Calculated properties

Compound  Space group  Case  Method  Remark  Result
amorphous Ru46W28N26 with one Ru atom replaced by Ta  -  sample mean, one value per site  r2SCAN meta-GGA  a learned potential made the glass  Bader effective charge of Ta, positive for electron loss 1.52 e; atoms-in-molecules (AIM) volume of Ta 12.4 Å³; local magnetic moment of Ta 0 Bohr magnetons; nearest-neighbor distance of Ta 2.02 Å
Ga2O3 in the amorphous phase  -  Ga atom (bonded to 5 O; 3.77 Å from the defect) at an O vacancy holding one H (charge +1; as H on metal; the missing O was bonded to 3 Ga; nearest metals Ga at 2.0 Å, Ga at 2.0 Å, Ga at 2.2 Å, Ga at 3.1 Å and Ga at 3.3 Å)  r2SCAN meta-GGA  not checked against measurements; a learned potential made the glass; without the cell's charged background, about 0.2 eV higher per unit of positive charge; with the core hole its sign may differ  initial-state Ga 1s core-level binding energy shift relative to the Ga average in the defect-free film 0.41 eV; initial-state chemical shift of the Ga 1s XPS binding energy from the same atom's defect-free value 0.04 eV
thermal ALD of Ni2Al3 on Al-terminated Ni2Al3(10-11) from Ni(CH2CHCH2)2, then AlI3, then H2  -  doses: 10 Pa for 2 s then 100 Pa for 10 s then 100 Pa for 10 s, with 5 s purges  a mean-field microkinetic model on r²SCAN+rVV10//rev-vdW-DF2 (worse than guessing on published processes)  this model missed its lab check; growth from the precursor alone may be false; the precursor already loosens a ligand as it lands; the model has no sink for the precursor's carbon, so any that stays limits growth; saturation is unsure, as dense layers rebuild the surface; no growth of Ni2Al3, with solid C favoured; that may be false, as this functional puts deposition too far uphill  net number of Al atoms deposited per unit area per cycle at 200 °C 0.00 atoms/nm²; net number of Ni atoms deposited per unit area per cycle at 200 °C 0.00 atoms/nm²; net number of Al atoms deposited per unit area per cycle at 300 °C 0.00 atoms/nm²; net number of Ni atoms deposited per unit area per cycle at 300 °C 0.033 atoms/nm²
SnS-type PbSnTe2 monolayer, SnTe side up and PbTe side down  -  nonpolar reference, fully relaxed  r2SCAN meta-GGA  not checked against measurements  energy difference ΔE relative to the polar phase 9.56 meV per 4-atom cell
beta-Si3N4  P63/m  interstitial Ir, charge +2, spin 1/2, about Ci symmetry, nucleus: Ir with 6 N at 2.26 to 2.54 Å, part of the defect and with the most spin  DD-PBE0 on HSE06 geometries  transition-metal guests' couplings missed their lab check; much of the isotropic part may be the PAW potential's error; the PAW potential made test molecules' isotropic parts too large; the orbital term is left out, and may be large; the isotropic part lacks core polarization  isotropic hyperfine constant a_iso of iridium-193 4.23 MHz
aqueous cleavage of the B-O bond of B(OH)2-OPO(OH)2 (a cluster model of borophosphosilicate glass) by water (helped by H3PO4)  -  microsolvated by 3 extra waters, 1 mol/L etchant, associative route  LC-ωPBE-D3(BJ)/SMD//B3LYP-D4  this method missed its lab check  complexation free energy at 25 °C (reactant complex minus separated reactants) -12.4 kJ mol⁻¹
ZnTe (F-43m) with Al on 6.25% of the Zn sites (1.1×10²¹ cm⁻³)  -  periodic array of neutral dopants, at the undoped r2SCAN+rVV10 lattice, no spin-orbit coupling  r2SCAN meta-GGA  not checked against measurements  number of conduction electrons per impurity atom 1
non-crystalline Ga-Zn oxide of metal composition Ga:Zn = 1:1  -  O atom (bonded to 1 Ga and 2 Zn; 2.90 Å from the defect) at an O vacancy holding one H (charge +1; as H on metal; the missing O was bonded to 1 Ga and 2 Zn; nearest metals Zn at 1.7 Å, Zn at 2.0 Å, Ga at 2.9 Å, Ga at 3.0 Å and Ga at 3.4 Å)  r2SCAN meta-GGA  such values missed their lab check; a learned potential made the glass  ¹⁷O C_Q 4.86 MHz; ηQ 0.14
gas-phase protolysis MoH2(EtCp)2 + HI → MoH(EtCp)2I + H2  -  -  PBE0-D3(BJ)//ωB97X-D3(BJ)  the same calculation in ωB97M-V missed its lab check on transition metals' reaction enthalpies  reaction enthalpy ΔHr (298 K) -83.6 kJ mol⁻¹
bare Si0.5Ge0.5(100), with buckled dimers (p(2×2))  -  surface Ge atom (bonded to 3 Si, and to Sn of the adsorbate; 0.5 Å below the adsorbate-free surface's top heavy atom) beside reacted Sn(NMe2)4 (split into C6H18N3Sn (on Ge and Si) and C2H6N (on Si)), coverage 0.82 per nm²  r²SCAN+rVV10  one random arrangement of the alloy; other products may be lower  length of the shortest germanium–silicon bond 2.41 Å; longest Ge–Si bond length 2.44 Å; interatomic distance of the Ge-Sn bond (substrate to adsorbate) 2.66 Å
wurtzite ZnO  P63mc  Cr on Zn's site, charge +1, spin 3/2, about Cs symmetry, nucleus: Zn with 4 O at 1.95 to 1.99 Å, 3.32 Å from the atom with the most spin, mean of 2 alike  HSE06 hybrid DFT  -  eQV_zz/h (⁶⁷Zn) 8.77 MHz; quadrupolar asymmetry parameter ηQ 0.51; spin density integrated over the atom's Voronoi cell 0.007 electrons; atomic s spin population ρs (PAW sphere) 0.002 electrons; PAW-sphere p spin population of the atom 0.002 electrons; d-orbital spin population in the atom's PAW sphere 0.002 electrons
a-InGaZnO (In:Ga:Zn = 1:1:4)  -  O atom (neighbours Zn at 1.95 Å (which has 4 O), Zn at 1.98 Å (4 O), Zn at 1.98 Å (4 O), Zn at 1.99 Å (4 O)), quenched sample #2, defects: none, rearranged to lower energy, broadening: 1 eV, energy calibration: measured ZnO peak  r²SCAN with a full core hole  such values missed their lab check; a learned potential made the glass  rising-edge energy at 0.25 Mb in the O K-edge absorption spectrum 532.23 eV; normalized first moment of the O K-edge XAS spectrum over 528–548 eV 538.65 eV; O K-edge NEXAFS peak position (1st of 4) 535.2 eV; energy of the 2nd of 4 peaks in the O K-edge XANES 537.2 eV; hν at O K-edge XAS peak 3 of 4 542.8 eV; energy of the 4th of 4 peaks in the oxygen K-edge X-ray absorption spectrum 545.1 eV
SrO  Fm-3m  (111) surface, 17.9 Å slab, with a stepped cut in a cell of 7.30 × 7.30 Å at 60°, on one of the slab's two faces, for the outermost O atom  r2SCAN meta-GGA  may depend on the slab's thickness  Bader charge -1.51 e; d_min(O-Sr) 2.296 Å
bare amorphous Al2O3  -  one impact of a neutral 50 eV Ar atom, incidence: normal, impact parameters: 0.79 Å (O, 0.6 Å deep) and 0.88 Å (Al, 1.2 Å deep), slab temperature: 0 K, depth origin: topmost host atom, positive downward  r²SCAN molecular dynamics  one trajectory, not a mean; a learned potential made the glass  ΔPE at 198.9 fs 17.48 eV
GeSe2 glass  -  reaction Ge-Se + NH3 → Ge-NH2 + H-Se of one molecule with one Ge-Se bond, single typical site: bond length 2.38 Å, Ge under attack with 4 Se neighbors, departing Se with 2 Ge neighbors and a bond angle of 80°  r²SCAN+rVV10  a learned potential made the glass; a higher saddle may lie on the way  zero-point energy (ZPE) contribution to the transition state energy, referenced to the isolated molecule and the empty glass -0.04 eV
GaAl3P4  P-43m  Nb on Ga's site, an ordered alloy  DD-RSH-CAM  -  zero-phonon transition energy for electron capture by the q = +1 defect 1.51 eV; relaxation energy for electron capture in charge state +1 0.16 eV; mean phonon energy of the q → q − 1 electron-capture transition with q = +1 46 meV; lower-bound estimate of the Huang–Rhys parameter S for electron trapping in charge state +1 3.5; classical barrier height Eb for radiationless electron capture at defect charge +1 2.81 eV; PL peak position for radiative electron capture by the +1 charge state 1.35 eV